- thorium at the coincidence-lattice interface of iridium (111) with the nitrogen-terminated (0001) face of WC-type TaN, one solute atom per 1.02 nm², matched at 16:13 surface cells, rotated by 13.9°, TaN strained by 2.7% and 2.7%: GGA-PBEsol (remark: the same calculation in r2SCAN missed its lab check; an idealized interface, with no sites tried inside the TaN; the fracture surfaces are metastable) Rice-Wang change in work of separation per solute atom, solute on the Ir fracture surface (negative if embrittling) -0.38 eV
- gas-phase reaction BiH2(OtBu) → BiH + tBuOH: transition-state theory on PBE0-D3(BJ) (remark: not checked against measurements; the products need a change of spin) log10 of the first-order rate coefficient at the high-pressure limit, in s⁻¹, at 200 °C -2.6, log10 of the first-order rate coefficient at the high-pressure limit, in s⁻¹, at 300 °C 0.2, log10 of the first-order rate coefficient at the high-pressure limit, in s⁻¹, at 400 °C 2.1
- α-GeTe in R3m, K on Ge's site: HSE06 + a hydrogenic model with r2SCAN's band mass (remark: spin-orbit coupling matters here, and is left out; this method missed its lab check) ε(1−/0) − Ev 0.00 eV, Ec − ε(1−/0) 0.73 eV
- isolated system of one neutral silver atom and one neutral cadmium atom, lowest electronic state found, head-on collision, by centre-of-mass energy: scalar-relativistic ωB97M-V (remark: not checked against measurements) turning-point distance for a collision energy of 1000 eV 0.709 Å, turning-point distance for a collision energy of 3000 eV 0.512 Å
- BaF2(111), reaction Ba* + F* + CH4(g) → Ba(CH3)* + HF(g) at a top Ba atom (originally bonded to 7 F), 1.48 nm² cell: RPBE//r2SCAN+rVV10 (remark: not checked against measurements) ΔE of ligand uptake 3.21 eV
- isolated system of one neutral bromine atom and one neutral rubidium atom, lowest electronic state found, relative to the separate atoms: scalar-relativistic CCSD(T) (remark: not checked against measurements) interatomic potential energy U(r) at r = 2 Å 2.960 eV, interatomic potential energy U(r) at r = 2.2 Å -0.634 eV, interatomic potential energy U(r) at r = 2.4 Å -2.516 eV
- the bcc Mo(110) / 7.1 C atoms per nm² / bcc W(110) junction, listed from the bottom up, strained by up to 0.3%, close-packed rows parallel: r²SCAN (remark: this method missed its lab check; an idealized interface; a lower structure may exist) W_sep (weakest cleavage plane) 5.15 J/m2
- gaseous Ru(OH)2, name: dihydroxoruthenium: ωB97M-V//ωB97X-D3(BJ) (remark: a ground state's spin is unsure) energy change of the cation on relaxation from the neutral geometry -0.56 eV
- ruthenium thermal ALD on the Ru(10-15) surface by alternating Ru(Me-amd)2(CO)2 and SiH4 pulses, doses: 10 Pa for 2 s then 100 Pa for 10 s, with 5 s purges, Me-amd: N,N'-dimethylacetamidinate: a mean-field microkinetic model on rev-vdW-DF2 (worse than guessing on published processes) (remark: this model missed its lab check; every site acts as a step edge in the model; the precursor already loosens a ligand as it lands; the model has no sink for the precursor's carbon, so any that stays limits growth; saturation is unsure, as dense layers rebuild the surface; no growth of Ru, with solid Si3N4 favoured; that may be false, as this functional puts deposition too far uphill; not yet steady) net GPC (Ru, 100 °C) 0.12 atoms/nm²
- polar o-Hf0.5Zr0.5O2 co-doped on the cation sublattice with In (6.25%) and Ta (6.25%), stress-free, one quasi-random Hf14Zr14In2Ta2O64 cell: GGA-PBEsol (remark: not checked against measurements) lattice constant a 5.244 Å, b 5.029 Å, lattice parameter c 5.057 Å
- m-ZrO2 (-111) slab in vacuum (P21/c, 3 cation layers), with 4 H2O taken up on each face per 44 Å² cell: r2SCAN+rVV10 (remark: not checked against measurements; some molecules are loosely bound and turn easily; sensitive to the arrangement of H) absolute difference in E_vac between the top and bottom surfaces 0.92 eV, ionisation potential shift relative to the clean slab (measured from the bulk valence band maximum, averaged over the two faces) -1.05 eV
- BCl2 adsorbed on the Rh(211) surface: rev-vdW-DF2 (remark: some starts fell apart, so it may be short-lived) d(Cl_ads–Rh_surf), shortest 2.52 Å, d(B_ads–Rh_surf), shortest 2.06 Å, longest Cl-B bond length in the adsorbate 2.01 Å